Relaxed structures from a DFT study of these cases:
- C on O's site with added H near the interface of amorphous Al2O3 on amorphous InGaZnO4
- C on O's site near the interface of amorphous Al2O3 on amorphous InGaZnO4

They can include metastable forms and reference structures, such as a clean host or a free molecule. Learned potentials proposed many of the starting structures, and made any amorphous part.

A periodic cell (Al52CGa20HIn20O157Zn20, net moment 1 μB), relaxed in r2SCAN:
271
Lattice="11 0 0 0 11 0 0 0 25.6374" pbc="T T T"
O 7.66 9.582 0.071
O 0.288 9.918 0.229
Ga 8.308 3.755 0.288
In 2.564 3.929 0.478
Zn 6.955 0.284 0.646
Zn 3.577 0.54 0.66
C 6.021 7.189 0.906
In 9.408 9.084 1.032
O 8.948 5.325 1.112
In 3.557 7.49 1.052
O 1.389 7.713 1.115
O 5.87 3.271 1.203
Ga 5.679 5.254 1.228
In 10.937 6.138 1.166
O 3.793 5.381 1.32
O 3.099 2.197 1.636
O 9.074 2.662 1.6
Zn 10.976 2.881 1.633
O 3.355 9.8 1.565
O 0.407 0.962 1.732
H 6.53 7.57 1.801
Zn 1.478 9.644 1.83
O 0.906 4.458 2.182
O 5.835 0.293 2.313
O 9.637 7.533 2.53
O 8.812 10.566 2.47
Ga 5.819 2.119 2.589
Zn 8.445 5.767 2.989
Ga 10.384 0.28 3.088
O 6.388 5.431 3.074
O 4.305 7.661 3.062
Ga 2.843 1.998 3.429
In 4.301 9.853 3.45
Zn 8.852 2.851 3.506
O 0.418 9.707 3.491
O 1.048 6.697 3.696
O 7.175 2.046 3.841
O 4.597 2.634 3.912
Ga 1.327 4.848 3.97
Ga 10.732 7.966 3.967
O 2.911 0.316 4.109
Zn 4.973 4.633 4.136
In 7.397 10.883 4.126
Zn 2.871 7.096 4.246
O 9.354 4.511 4.288
In 6.034 7.263 4.348
O 1.635 2.979 4.363
O 6.061 9.328 4.383
O 10.109 1.438 4.489
O 3.182 5.171 4.594
Zn 1.631 10.154 5.027
O 7.942 6.86 5.059
O 2.994 8.8 5.113
Ga 5.671 2.336 5.545
O 8.771 10.041 5.505
Zn 0.085 2.94 5.644
O 6.16 4.126 5.653
O 10.665 8.103 5.771
O 6.516 0.786 5.918
O 0.822 4.878 5.887
In 8.283 4.944 6.005
O 5.046 6.774 6.155
In 2.749 4.006 6.394
In 9.771 0.528 6.507
O 4.081 2.271 6.597
In 8.684 8.214 6.626
Zn 0.288 6.508 6.734
O 0.84 10.718 6.717
O 9.671 2.619 7.013
In 3.861 8.252 6.951
Zn 2.686 0.885 7.122
O 1.441 2.494 7.175
O 4.114 10.352 7.327
Zn 5.638 5.336 7.411
O 9.428 6.271 7.415
O 1.742 7.651 7.605
In 6.332 10.781 7.686
O 7.024 8.775 7.806
O 7.438 4.438 7.854
Ga 0.799 9.26 7.882
O 3.96 4.47 8.032
O 8.409 0.395 8.154
In 8.062 2.54 8.524
O 6.046 1.859 8.62
Ga 4.37 2.68 8.554
O 10.095 9.012 8.591
In 0.229 3.025 8.806
O 3.295 1.137 9.123
Zn 8.573 5.497 9.058
O 4.175 8.292 9.067
Ga 3.847 10.184 9.236
O 5.891 6.083 9.281
O 1.921 9.727 9.346
O 10.924 1.072 9.493
Zn 2.232 7.571 9.581
O 9.442 3.779 9.661
In 6.289 8.112 9.659
O 5.673 10.373 9.819
O 1.685 3.869 10.006
In 9.321 10.929 10.015
Zn 1.612 0.482 10.111
Ga 9.973 7.888 10.12
O 8.303 7.055 10.229
O 4.527 3.385 10.381
Ga 4.669 5.253 10.353
O 0.465 6.895 10.362
Zn 6.073 1.266 10.54
O 8.028 1.513 10.584
O 3.177 6.379 10.77
Ga 2.869 2.976 11.191
O 9.749 9.355 11.286
In 1.197 5.303 11.589
O 2.159 1.371 11.684
In 9.174 2.841 11.73
O 3.389 9.354 11.792
O 5.42 5.91 12.02
Zn 7.516 6.276 11.97
Ga 4.216 7.493 11.959
O 5.896 8.462 11.951
O 5.2 1.21 12.227
O 10.949 3.661 12.258
O 8.109 4.533 12.384
Zn 5.013 10.311 12.36
O 2.833 4.206 12.531
O 10.103 1.039 12.724
Ga 0.92 1.255 13.021
Ga 9.799 8.939 13.093
O 8.308 7.746 13.208
Ga 2.294 9.122 13.295
Zn 4.343 4.874 13.43
O 0.55 8.279 13.387
O 3.252 7.363 13.492
O 0.593 5.61 13.626
Ga 5.929 2.025 13.665
O 7.786 2.176 13.736
Ga 6.697 8.435 13.756
O 1.531 10.747 13.888
O 5.87 3.827 14.01
Al 0.064 3.993 14.048
Al 7.745 4.057 14.044
O 6.262 10.192 14.043
O 0.975 2.497 14.326
Al 0.66 6.99 14.623
O 9.497 9.936 14.587
In 9.315 1.069 14.765
O 9.434 3.801 14.826
O 7.469 5.585 15.018
O 3.136 9.249 15.081
O 5.743 7.613 15.208
O 4.132 5.706 15.324
Al 3.654 7.521 15.306
O 5.322 1.45 15.358
O 10.221 7.245 15.591
Al 1.962 10.448 15.624
Al 6.194 10.933 15.648
O 1.983 6.79 15.727
O 3.079 3.412 15.806
Al 5.832 5.702 15.812
Al 8.658 6.496 16.019
Al 1.415 2.528 16.065
O 0.672 4.273 16.056
Al 2.457 5.061 16.062
Al 9.845 8.981 16.059
O 7.834 0.319 16.201
O 2.258 1.007 16.291
O 8.197 8.247 16.34
Al 4.606 2.771 16.386
O 0.488 9.673 16.35
O 10.538 1.879 16.463
Al 9.824 3.583 16.649
O 5.751 4.112 16.76
O 5.543 9.758 16.777
Al 6.524 8.225 16.915
O 8.079 2.821 17.222
O 8.936 5.157 17.173
O 3.968 7.674 17.275
O 6.652 6.398 17.354
Al 7.287 4.338 17.607
O 2.743 10.176 17.686
Al 7.906 1.164 17.753
O 2.529 5.221 17.835
Al 4.202 9.321 17.829
O 4.302 1.951 17.906
O 1.548 2.594 18.041
Al 2.644 1.068 18.124
Al 1 9.596 18.061
Al 2.74 6.886 18.315
O 10.326 3.527 18.481
O 1.382 7.961 18.548
O 10.192 9.106 18.524
O 6.49 0.552 18.623
Al 10.892 1.802 18.618
Al 1.166 4.317 18.626
O 9.329 0.827 18.737
O 6.755 8.515 18.694
O 0.877 0.217 18.812
O 0.13 5.76 18.879
Al 7.215 6.802 19.13
Al 9.467 5.058 19.201
O 7.48 4.758 19.317
O 8.953 6.848 19.317
Al 10.704 7.451 19.258
Al 5.125 1.537 19.447
O 4.561 9.365 19.615
Al 9.492 10.314 19.63
Al 6.392 9.987 19.768
O 3.34 0.914 19.869
O 3.466 6.754 19.927
O 1.899 4.256 20.329
O 5.954 6.409 20.327
O 0.458 1.933 20.427
O 5.987 2.832 20.432
O 8.004 10.195 20.483
Al 0.988 0.215 20.698
Al 4.853 7.787 20.714
Al 6.167 4.651 20.774
O 2.086 9.771 20.839
O 5.577 0.376 20.855
O 9.784 4.716 20.93
Al 3.769 10.505 20.925
Al 2.962 5.495 21.05
O 0.117 7.491 20.987
O 10.46 10.38 21.059
O 6.213 8.8 21.433
Al 1.311 3.013 21.459
O 4.395 4.619 21.66
Al 6.614 1.687 21.786
Al 0.071 5.789 21.797
Al 1.674 8.183 21.758
O 3.631 8.228 21.998
O 1.834 6.295 22.145
Al 7.605 9.639 22.11
O 8.271 2.373 22.231
O 7.193 4.893 22.279
Al 8.874 4.219 22.381
O 1.012 0.484 22.512
O 2.702 2.471 22.485
O 0.465 3.994 22.626
O 3.873 10.959 22.732
Al 4.15 3.38 22.909
Al 10.62 10.257 22.851
O 7.019 0.14 22.971
O 9.077 9.093 22.957
O 5.605 2.383 23.099
O 9.803 5.946 23.075
Al 2.476 0.87 23.294
O 0.775 8.867 23.262
Al 4.163 7.962 23.632
Al 6.594 5.752 23.732
Al 9.304 7.478 23.729
Al 5.367 10.924 23.706
Al 8.709 1.723 23.848
O 5.064 6.509 23.758
O 7.604 7.183 24.135
O 10.02 0.545 24.164
O 9.338 3.542 24.188
O 5.372 9.204 24.189
Al 0.113 3.94 24.317
O 4.073 3.5 24.673
O 2.84 8.084 24.76
O 2.16 0.541 24.955
Al 5.758 2.719 25
O 6.729 4.486 24.993
Al 1.044 8.405 25.004
Al 6.604 8.321 25.088
O 5.206 0.866 25.215
O 7.523 1.945 25.17
O 0.989 5.158 25.214
O 10.272 7.668 25.213
O 0.608 2.585 25.34
Al 0.453 0.747 25.492

A periodic cell (Al52CGa20HIn20O157Zn20, charge +1), relaxed in r2SCAN:
271
Lattice="11 0 0 0 11 0 0 0 25.6374" pbc="T T T"
O 7.666 9.447 0.144
O 0.314 9.92 0.216
Ga 8.316 3.675 0.268
Ga 5.324 5.068 0.381
In 2.45 3.804 0.533
Zn 3.632 0.426 0.713
Zn 7.126 0.193 0.846
O 8.984 5.282 0.936
In 9.464 9.094 1.03
O 5.897 3.211 1.096
In 10.901 6.109 1.097
C 6.134 6.776 1.123
O 1.245 7.747 1.215
H 5.298 7.517 1.265
In 3.266 7.335 1.35
O 3.08 2.107 1.644
O 9.042 2.643 1.632
O 3.747 5.185 1.571
O 0.349 0.948 1.735
Zn 10.924 2.883 1.691
O 3.259 9.757 1.68
Zn 1.383 9.776 1.895
O 0.847 4.494 2.171
O 5.73 0.274 2.332
O 8.648 10.652 2.383
Ga 5.647 2.109 2.495
O 6.582 6.482 2.482
O 9.623 7.558 2.484
Zn 8.424 5.911 2.74
Ga 10.208 0.358 3.063
O 4.131 7.637 3.236
Ga 2.728 2.024 3.445
Zn 8.728 2.959 3.517
O 0.24 9.775 3.492
Zn 4.632 4.775 3.561
In 4.116 9.884 3.586
O 7.031 2.14 3.741
O 4.466 2.737 3.804
O 0.982 6.748 3.753
Ga 1.187 4.895 3.991
Ga 10.639 7.991 3.975
O 9.213 4.702 4.107
In 7.236 0.004 4.177
O 2.774 0.396 4.234
O 1.44 3.002 4.259
In 5.96 7.406 4.381
O 9.947 1.52 4.457
Zn 2.745 7.124 4.531
O 3.038 5.189 4.59
O 5.866 9.484 4.562
O 6.072 4.485 5.043
O 7.843 7.073 5.085
Zn 1.415 10.225 5.059
O 2.815 8.908 5.192
Ga 5.691 2.651 5.367
O 8.649 10.12 5.461
Zn 0.104 2.92 5.685
In 8.164 5.138 5.838
O 10.574 8.168 5.774
O 0.733 4.921 5.926
O 6.561 1.118 5.961
O 4.873 6.892 6.141
In 2.729 4.157 6.442
In 9.662 0.587 6.481
O 4.16 2.507 6.543
In 8.61 8.331 6.662
O 0.682 10.798 6.741
Zn 0.18 6.572 6.764
Zn 2.778 1.034 7.045
O 9.695 2.662 7.027
In 3.79 8.407 6.99
O 1.486 2.561 7.158
O 4.098 10.5 7.309
Zn 5.551 5.544 7.38
O 9.289 6.333 7.38
O 7.246 4.431 7.571
O 1.66 7.729 7.626
In 6.284 10.931 7.646
O 6.933 8.899 7.799
Ga 0.735 9.35 7.906
O 8.363 0.457 8.149
O 3.947 4.616 8.072
In 8.008 2.611 8.454
Ga 4.384 2.8 8.543
O 10.03 9.067 8.603
O 6.024 1.941 8.667
In 0.16 3.115 8.775
Zn 8.327 5.561 8.954
O 3.282 1.26 9.088
O 4.141 8.404 9.068
Ga 3.822 10.312 9.244
O 5.946 6.157 9.258
O 1.899 9.841 9.327
O 10.856 1.194 9.535
O 9.305 3.89 9.576
Zn 2.202 7.665 9.6
In 6.262 8.232 9.68
O 5.633 10.468 9.823
O 1.641 3.93 9.968
In 9.289 10.976 10.015
Zn 1.572 0.614 10.053
Ga 9.931 7.916 10.122
O 8.258 7.111 10.208
Ga 4.669 5.327 10.316
O 4.51 3.463 10.371
O 0.45 6.965 10.375
Zn 6.06 1.336 10.577
O 8.011 1.558 10.58
O 3.185 6.451 10.737
Ga 2.841 3.034 11.159
O 9.734 9.393 11.283
In 1.184 5.359 11.581
O 2.158 1.416 11.662
In 9.165 2.876 11.696
O 3.377 9.371 11.815
O 5.889 8.511 11.943
O 5.426 5.947 11.99
Zn 7.518 6.289 11.952
Ga 4.216 7.528 11.964
O 10.94 3.695 12.214
O 5.186 1.248 12.262
O 8.109 4.551 12.392
Zn 4.993 10.349 12.389
O 2.825 4.268 12.494
O 10.108 1.084 12.732
Ga 0.932 1.262 13.015
Ga 9.8 8.937 13.078
O 8.301 7.751 13.196
Ga 2.286 9.115 13.308
Zn 4.345 4.901 13.41
O 0.55 8.267 13.399
O 3.266 7.351 13.501
O 0.606 5.602 13.634
Ga 5.919 2.053 13.705
O 7.774 2.19 13.761
Ga 6.695 8.441 13.76
O 1.524 10.749 13.89
O 5.87 3.863 14.025
Al 0.069 3.982 14.009
Al 7.765 4.061 14.051
O 6.247 10.189 14.066
O 1.029 2.525 14.304
Al 0.671 6.975 14.637
O 9.501 9.936 14.568
In 9.31 1.073 14.762
O 9.463 3.796 14.823
O 7.496 5.563 15.052
O 3.114 9.226 15.099
O 5.758 7.598 15.218
O 4.14 5.689 15.341
Al 3.659 7.501 15.321
O 5.339 1.446 15.394
O 10.227 7.229 15.593
Al 1.942 10.432 15.623
O 1.991 6.765 15.746
Al 6.203 10.921 15.676
O 3.094 3.384 15.845
Al 5.845 5.665 15.814
Al 9.845 8.969 16.021
Al 1.427 2.499 16.065
O 0.693 4.246 16.112
Al 2.468 5.035 16.088
Al 8.676 6.477 16.056
O 7.852 0.291 16.221
O 2.266 0.972 16.311
O 10.563 1.852 16.43
Al 4.614 2.746 16.433
O 8.217 8.237 16.358
O 0.478 9.653 16.375
Al 9.877 3.559 16.652
O 5.768 4.084 16.788
O 5.56 9.74 16.814
Al 6.543 8.204 16.928
O 8.118 2.788 17.227
O 8.982 5.13 17.201
O 3.993 7.647 17.301
O 6.69 6.375 17.365
Al 7.325 4.303 17.6
O 2.765 10.139 17.735
Al 7.952 1.133 17.773
O 4.314 1.897 17.946
O 2.562 5.191 17.865
Al 4.225 9.287 17.871
Al 2.655 1.016 18.146
O 1.57 2.542 18.075
Al 1.007 9.547 18.081
Al 2.769 6.855 18.343
O 10.36 3.481 18.505
O 1.402 7.915 18.572
O 10.232 9.065 18.611
O 6.537 0.526 18.668
Al 10.936 1.768 18.692
Al 1.218 4.266 18.66
O 6.798 8.485 18.717
O 9.37 0.797 18.774
O 0.913 0.165 18.853
O 0.185 5.702 18.983
Al 7.25 6.769 19.138
Al 9.505 5.004 19.219
O 7.498 4.698 19.319
Al 10.739 7.411 19.318
O 8.987 6.788 19.356
Al 5.15 1.496 19.473
O 4.61 9.312 19.671
Al 9.543 10.29 19.686
Al 6.446 9.949 19.787
O 3.34 0.866 19.934
O 3.485 6.739 19.966
O 5.988 6.365 20.341
O 2.007 4.167 20.354
O 0.53 1.875 20.481
O 5.972 2.781 20.486
O 8.047 10.15 20.536
Al 1.095 0.147 20.722
Al 6.211 4.594 20.74
Al 4.889 7.733 20.774
O 5.595 0.323 20.883
O 2.192 9.665 20.917
O 9.807 4.634 20.953
Al 3.843 10.469 20.968
Al 3.008 5.453 21.07
O 0.148 7.44 21.055
O 10.54 10.351 21.098
Al 1.423 2.933 21.503
O 6.25 8.732 21.51
O 4.458 4.646 21.745
Al 6.576 1.597 21.847
Al 0.107 5.704 21.803
Al 1.743 8.086 21.817
O 8.257 2.247 22.242
O 7.264 4.825 22.216
O 1.859 6.204 22.171
O 3.726 7.997 22.167
Al 7.659 9.562 22.153
Al 8.9 4.057 22.351
O 1.136 0.424 22.538
O 2.808 2.437 22.602
O 0.529 3.915 22.625
O 3.965 10.805 22.816
Al 10.716 10.203 22.869
O 7 0.012 23.041
Al 4.212 3.423 22.998
O 9.157 9.039 22.973
O 9.9 5.848 23.141
O 5.617 2.368 23.159
Al 2.593 0.793 23.341
O 0.878 8.822 23.312
Al 6.723 5.664 23.658
Al 9.377 7.413 23.708
Al 4.191 7.741 23.826
Al 5.423 10.633 23.845
Al 8.757 1.63 23.851
O 5.138 6.278 24.117
O 7.665 7.099 24.09
O 10.097 0.503 24.155
O 9.366 3.435 24.15
Al 0.112 3.96 24.296
O 5.413 8.936 24.436
O 4.19 3.676 24.799
O 6.817 4.332 24.848
O 2.846 7.868 24.937
O 2.209 0.548 25.004
Al 5.859 2.498 24.985
Al 1.063 8.37 25.051
O 5.226 0.741 25.232
O 7.592 1.795 25.196
O 1.05 5.146 25.198
O 10.302 7.651 25.203
Al 6.742 8.043 25.302
O 0.617 2.606 25.373
Al 0.485 0.755 25.486

A periodic cell (Al52CGa20HIn20O157Zn20, charge +1), relaxed in r2SCAN:
271
Lattice="11 0 0 0 11 0 0 0 25.6374" pbc="T T T"
O 7.634 9.617 0.151
O 0.219 9.944 0.244
Ga 8.265 3.752 0.319
In 2.551 3.964 0.532
Zn 6.897 0.334 0.552
Zn 3.588 0.549 0.672
O 8.913 5.318 1.137
In 10.878 6.127 1.14
In 3.359 7.493 1.053
O 1.274 7.746 1.141
In 9.373 9.088 1.126
O 5.87 3.319 1.247
Ga 5.696 5.308 1.27
C 6.05 7.309 1.252
O 3.784 5.464 1.364
O 3.099 2.219 1.638
O 9.038 2.645 1.619
O 3.332 9.721 1.558
Zn 10.943 2.853 1.662
H 7.072 7.346 1.675
O 0.428 0.939 1.775
Zn 1.456 9.745 1.811
O 5.684 0.361 2.114
O 0.874 4.449 2.187
O 5.116 7.776 2.358
Ga 5.848 2.116 2.596
O 9.699 7.484 2.59
O 8.907 10.468 2.677
Zn 8.507 5.696 3.035
Ga 10.482 0.258 3.199
O 6.449 5.435 3.171
In 4.557 9.913 3.264
Ga 2.922 1.972 3.431
Zn 8.848 2.772 3.541
O 0.537 9.684 3.549
O 1.21 6.677 3.731
O 7.174 1.914 3.861
O 4.654 2.63 3.942
O 3.093 0.271 4.045
Ga 1.342 4.79 3.956
Ga 10.861 7.927 3.974
Zn 5.083 4.613 4.248
O 9.364 4.44 4.315
In 6.233 7.315 4.331
O 1.683 2.914 4.36
O 6.234 9.379 4.36
In 7.682 10.882 4.426
O 10.077 1.43 4.526
Zn 2.941 6.954 4.549
O 3.237 5.09 4.567
O 3.371 8.712 4.88
Zn 1.903 10.054 4.955
O 8.067 6.861 5.152
Ga 5.728 2.249 5.567
Zn 0.071 2.792 5.629
O 6.248 4.029 5.72
O 0.837 4.777 5.847
O 10.806 8.027 5.781
O 8.98 10.085 5.852
O 5.12 6.682 6.035
O 6.664 0.788 6.076
In 8.352 4.914 6.051
In 2.752 3.87 6.338
O 4.106 2.169 6.571
Zn 0.378 6.408 6.72
In 8.833 8.167 6.744
O 1.095 10.592 6.663
In 4.129 8.236 6.935
In 10.009 0.406 7.065
Zn 2.742 0.788 7.108
O 9.705 2.534 7.123
O 1.443 2.403 7.162
O 4.232 10.287 7.343
Zn 5.676 5.25 7.423
O 9.551 6.183 7.448
O 1.973 7.531 7.479
O 7.017 8.693 7.795
Ga 0.961 9.088 7.761
In 6.437 10.75 7.825
O 7.5 4.445 7.903
O 3.963 4.403 7.956
O 10.243 8.872 8.434
O 8.413 0.334 8.495
Ga 4.357 2.637 8.526
O 6.036 1.855 8.638
In 8.05 2.533 8.576
In 0.253 3.014 8.788
O 3.311 1.076 9.093
Zn 8.658 5.492 9.095
O 4.26 8.232 9.077
O 10.923 0.928 9.221
O 5.896 6.028 9.286
O 1.98 9.629 9.296
Ga 3.887 10.113 9.259
Zn 2.308 7.479 9.518
O 9.501 3.78 9.697
In 6.349 8.058 9.684
O 5.672 10.368 9.91
Zn 1.609 0.416 9.989
O 1.668 3.879 10.007
Ga 10.039 7.933 10.06
O 8.356 7.075 10.221
O 0.506 6.889 10.322
O 4.501 3.357 10.371
Ga 4.701 5.223 10.395
In 9.357 0.203 10.456
Zn 5.985 1.357 10.568
O 7.907 1.74 10.684
O 3.191 6.335 10.788
Ga 2.842 2.97 11.182
O 9.777 9.345 11.262
O 2.073 1.362 11.571
In 1.195 5.314 11.608
In 9.14 3.027 11.748
O 3.41 9.343 11.77
O 5.414 5.891 12.05
Zn 7.517 6.378 12.003
Ga 4.218 7.479 11.972
O 5.918 8.425 11.988
O 5.162 1.214 12.273
O 10.98 3.635 12.313
Zn 5.051 10.301 12.306
O 10.078 0.993 12.378
O 8.12 4.661 12.468
O 2.801 4.156 12.567
Ga 0.853 1.254 12.918
Ga 9.803 8.956 13.08
O 8.304 7.803 13.248
Ga 2.291 9.137 13.266
O 0.539 8.299 13.389
Zn 4.327 4.842 13.451
O 3.229 7.381 13.49
O 0.523 5.633 13.615
Ga 5.959 2.007 13.685
O 7.833 2.201 13.744
Ga 6.683 8.467 13.812
O 1.499 10.771 13.82
O 5.875 3.81 14.011
Al 0.023 4.011 14.108
Al 7.711 4.112 14.093
O 6.261 10.227 14.065
O 0.667 2.331 14.369
O 9.504 10.03 14.545
Al 0.619 7.01 14.622
In 9.327 1.138 14.826
O 9.377 3.85 14.884
O 7.415 5.638 15.051
O 3.075 9.274 15.074
O 5.695 7.652 15.239
O 4.097 5.722 15.32
Al 3.605 7.547 15.31
O 5.328 1.48 15.383
O 10.178 7.299 15.586
Al 1.895 10.483 15.574
O 1.944 6.799 15.718
Al 6.181 10.958 15.679
O 3.028 3.406 15.758
Al 5.784 5.764 15.851
O 0.658 4.277 15.965
Al 2.426 5.068 16.05
Al 8.62 6.544 16.037
Al 9.797 9.043 16.032
Al 1.344 2.53 16.074
O 7.826 0.351 16.235
O 2.194 1.02 16.286
O 8.149 8.307 16.323
O 0.433 9.732 16.345
Al 4.568 2.801 16.381
O 10.466 1.92 16.56
Al 9.733 3.615 16.706
O 5.696 4.161 16.776
O 5.501 9.793 16.798
Al 6.489 8.272 16.947
O 8.89 5.209 17.202
O 8.016 2.874 17.263
O 3.913 7.705 17.279
O 6.611 6.448 17.387
Al 7.223 4.397 17.645
O 2.7 10.217 17.715
Al 7.863 1.208 17.788
O 2.47 5.242 17.824
Al 4.149 9.351 17.843
O 4.247 1.99 17.902
O 1.502 2.635 18.037
Al 2.594 1.098 18.129
Al 0.951 9.646 18.061
Al 2.678 6.913 18.313
O 10.289 3.582 18.509
O 1.329 8.002 18.531
O 10.15 9.159 18.544
O 6.436 0.6 18.637
Al 10.841 1.842 18.639
Al 1.135 4.347 18.673
O 6.718 8.564 18.721
O 0.83 0.261 18.828
O 9.272 0.879 18.789
O 0.102 5.801 18.918
Al 9.429 5.113 19.232
Al 7.175 6.851 19.167
O 8.916 6.899 19.329
Al 10.667 7.503 19.27
O 7.43 4.82 19.352
Al 5.069 1.598 19.454
O 4.515 9.408 19.635
Al 9.44 10.352 19.657
Al 6.34 10.043 19.784
O 3.29 0.971 19.878
O 3.4 6.798 19.932
O 0.422 1.977 20.446
O 5.918 2.899 20.446
O 1.879 4.281 20.354
O 5.899 6.468 20.355
O 7.949 10.222 20.508
Al 0.941 0.255 20.72
Al 4.788 7.836 20.735
Al 6.107 4.713 20.813
O 5.525 0.438 20.866
O 2.05 9.81 20.865
Al 3.723 10.568 20.925
O 9.726 4.774 20.962
O 0.065 7.55 21.002
Al 2.9 5.553 21.076
O 10.408 10.426 21.085
Al 1.271 3.051 21.491
O 6.134 8.852 21.488
O 4.339 4.705 21.712
Al 6.548 1.752 21.808
Al 10.996 5.856 21.827
Al 1.62 8.225 21.782
O 3.578 8.215 22.043
Al 7.543 9.68 22.136
O 8.212 2.433 22.249
O 1.758 6.334 22.167
O 7.131 4.971 22.324
Al 8.815 4.287 22.416
O 0.969 0.524 22.538
O 2.66 2.51 22.53
O 0.411 4.034 22.647
O 3.826 10.973 22.738
Al 4.093 3.451 22.945
Al 10.56 10.296 22.87
O 6.95 0.18 22.991
O 9.002 9.122 22.989
O 5.57 2.497 23.11
O 9.714 6.007 23.098
Al 2.439 0.895 23.322
O 0.707 8.91 23.279
Al 4.103 7.989 23.683
Al 5.31 10.913 23.712
Al 6.533 5.801 23.797
Al 9.199 7.522 23.787
Al 8.678 1.777 23.851
O 5 6.549 23.933
O 9.968 0.582 24.174
O 9.303 3.579 24.215
Al 0.088 3.937 24.34
O 7.524 7.216 24.294
O 5.3 9.223 24.304
O 4.033 3.568 24.713
O 2.74 8.099 24.771
O 2.133 0.54 24.986
Al 5.713 2.777 25.005
O 6.689 4.535 25.043
Al 0.946 8.442 25.011
O 5.148 0.931 25.157
O 7.48 1.995 25.169
O 0.974 5.16 25.231
O 10.199 7.693 25.249
Al 6.518 8.345 25.261
O 0.561 2.584 25.37
Al 0.418 0.759 25.505
